Task: estimate the r²SCAN result for a (11-20)-oriented slab of Pd2AsTe (about 8 Å thick).
Answer: computed bandgap energy 0.00 eV

Task: estimate the r²SCAN result for the (001) surface of monoclinic NbInO4 (5.1 Å film).
Answer: computed bandgap energy 3.16 eV

Task: estimate the r²SCAN result for the (110) surface of GaZnPdRh [F-43m] (12.7 Å film).
Answer: computed bandgap energy 0.00 eV

Task: estimate the rVV10 result for a sheet of Pt3TeSe5 [R3] (2 layers).
Answer: computed bandgap energy 0.22 eV

Q: What does HSE06 give for Al4GaP4As [Imm2]?
A: The computed bandgap energy is 2.03 eV.

Q: What does HSE06 give for Ir2InYO7 [Imma]?
A: The computed bandgap energy is 0.00 eV.

Q: What does HSE06 give for the (110) surface of chalcopyrite CuGaSe2 [I-42d] (7.9 Å film)?
A: The computed bandgap energy is 2.19 eV.
In the lab, bulk CuGaSe2 (I-42d) shows a band gap of 1.68 eV (bulk).

Task: estimate the HSE06 result for the (110) surface of AlNaF4 [Cmcm] (7.1 Å film).
Answer: computed bandgap energy 8.45 eV